Calculated properties

We ran rev-vdW-DF2 on H loss from adsorbed Ni(CH₂CHCH₂) to give Ni(CH₂CHCH)* and H* on the Al/Ni termination of NiAl(110) after preadsorption of 6.4 Al(CH₃)/nm² (surface cell area 0.94 nm²) (remark: this method puts whole depositions too far uphill; the layer rearranges into a higher form than its reference, and a lower one may exist; an adsorbed state may be short-lived) and found that its reaction energy relative to isolated adsorbed species, without coadsorbate interactions is 1.05 eV.
When the reaction [C6H17N2Si]* + Ru(chd)(CO)3 → [C6H17N2Si]Ru(chd)(CO)2* + CO (Ru(chd)(CO)3 = tricarbonyl(1,3-cyclohexadiene)ruthenium) at a full inhibitor layer of bis(dimethylamino)dimethylsilane (bound by SiMe2(NMe2)2 → SiC6H17N2* + ½ H2; 1.9 per nm²) on bare ruthenium(0001) (1.57 nm² supercell) is calculated with optB88-vdW//r²SCAN+rVV10 (remark: not checked against measurements), the reaction energy between isolated reactants and isolated products is 0.85 eV.
We ran RPBE//rev-vdW-DF2 on the reaction Al(CH3)2* + MoF5* → Al(CH3)2F* + MoF4* on Mo(110) (remark: this method puts whole depositions too far uphill; a pose with a barely broken bond is lower) and found that its reaction energy relative to isolated adsorbed species, without coadsorbate interactions is -0.86 eV.
We ran rev-vdW-DF2 on the conversion of adsorbed WO₂Cl₂ and adsorbed SiI₃ into adsorbed WO₂Cl and adsorbed SiClI₃ on Si-terminated tetragonal WSi₂(112) (remark: this method puts whole depositions too far uphill; an adsorbate has partly split) and found that its reaction energy relative to isolated adsorbed species, without coadsorbate interactions is 0.33 eV.
When splitting of chemisorbed SiCl₂I into adsorbed SiClI and a chlorine adatom on Si-terminated CoSi₂(111) is calculated with RPBE//rev-vdW-DF2 (remark: not checked against measurements), the reaction energy relative to isolated adsorbed species, without coadsorbate interactions is 0.02 eV.
We ran optB88-vdW//rev-vdW-DF2 on the reaction PF2O* → PF2* + O* on Pt(111) (remark: not checked against measurements) and found that its reaction energy relative to isolated adsorbed species, without coadsorbate interactions is 0.86 eV.
We ran optB88-vdW//rev-vdW-DF2 on bond scission in SiIN(C(CH₃)(NCH(CH₃)₂))(CH(CH₃)₂)* giving iPr-amd* + SiI* on NiSi(111) with mixed Ni/Si termination (iPr-amd: N,N'-diisopropylacetamidinate) (remark: not checked against measurements; the surface itself rearranges) and found that its reaction energy relative to isolated adsorbed species, without coadsorbate interactions is -0.84 eV.
When the reaction O-H* + SiMe3(NMe2) → O-SiMe3* + HNMe2 (SiMe3(NMe2) = (dimethylamino)trimethylsilane) on amorphous MoO₃ with an OH density of 4.1 nm⁻², as a model of native Mo oxide (1.46 nm² supercell) is calculated with r²SCAN+rVV10 (remark: not checked against measurements; one patch of a glass that a learned potential made), the reaction energy between isolated reactants and isolated products is -1.07 eV.
We ran ωB97M-V//r²SCAN+rVV10 on the reaction [C6H6N]* + Ru(tmm)(CO)3 → [C6H6N]Ru(tmm)(CO)2* + CO (Ru(tmm)(CO)3 = tricarbonyl(trimethylenemethane)ruthenium) at a full inhibitor layer of aniline (bound by aniline + OH* → C6H6N* + H2O; 4.2 per nm²), less one molecule per cell, on a-HfO₂ with an OH site density of 6.7 sites/nm² (1.19 nm² supercell) (remark: not checked against measurements; one patch of a glass that a learned potential made) and found that its reaction energy from the separated reactants to the adsorbed products is 0.77 eV and its reaction energy between isolated reactants and isolated products is 0.91 eV.
We ran HSE06-D3(BJ)//r²SCAN+rVV10 with a CCSD(T) cluster correction on the reaction N-SiH2Cl* + NH2 → N-SiHCl* + NH3 (hydrogen abstraction by a radical; following N-H* + SiH2Cl2 → N-SiH2Cl* + HCl; the grafted Si is bonded to one NH of the surface) on β-Si₃N₄(0001) surface with 6.0 NH₂/nm² and 6.0 NH/nm² (1.50 nm² supercell) (remark: not checked against measurements) and found that its reaction energy with reactants and products at infinite separation is -0.74 eV, its reaction energy ΔEr before product desorption, referenced to the separated reactants is -0.95 eV and its desorption energy of the gas-phase product is 0.21 eV.
When the reaction RuCpEt(CO)2 → Ru(C5H5)(CO)2* + Et* (RuCpEt(CO)2 = dicarbonyl(cyclopentadienyl)(ethyl)ruthenium) on bare copper(111) (0.88 nm² supercell) is calculated with r²SCAN+rVV10 (remark: not checked against measurements), the reaction energy from the separated reactants to the adsorbed products is -1.69 eV.
We ran ωB97M-V//r²SCAN+rVV10 on the reaction O-[C5H13O2Si]* + HfCp2Me2 → O-Hf(C5H5)2Me* + [C5H13O2Si]Me (HfCp2Me2 = bis(cyclopentadienyl)dimethylhafnium) at a full inhibitor layer of trimethoxy(propyl)silane (bound by Si(nPr)(OMe)3 + H* → SiC5H13O2* + CH4O; 2.8 per nm²), less one molecule per cell, on a-SiO₂ with an OH site density of 4.1 sites/nm² (1.45 nm² supercell) (remark: not checked against measurements; one patch of a glass that a learned potential made; the slab has a lower form) and found that its reaction energy from the separated reactants to the adsorbed products is -0.66 eV and its reaction energy between isolated reactants and isolated products is -0.40 eV.